Calculated properties

| Formula | System | Method | Remark | Carbon 1s ionisation energy referred to the adsorbate-free surface's vacuum level after calibration against a single measured line [eV] |
|---|---|---|---|---|
| α-cristobalite SiO2(101) with 4.9 single silanols per nm² | C atom (in C12H34N4Zr; bonded to 2 H, N and C; one of 4 alike) of reacted Zr(NEtMe)4 (turned into C12H34N4Zr (with H2 from the slab, on O)), coverage 0.61 per nm² | PBEsol ΔSCF on r2SCAN+rVV10 geometries | its lab check passed, but had no case like this; other products may be lower | 291.72 |